Calculated properties

As$_{2}$Cs$_{3}$Na$_{2}$Rb (No. 156) | HSEsol | electron effective mass m* 0.16 m0